crystal & system & functional & Bader charge on the reacting C atom in the transition state [e] & Bader charge on the reacting H atom in the transition state [e] \\
\hline
clean copper (111) surface & reaction IMe → C5H7N2* + H* (by C-H scission; IMe = 1,3-dimethylimidazol-2-ylidene), A = 0.88 nm² per cell & r2SCAN+rVV10 & 0.21 & -0.09 \\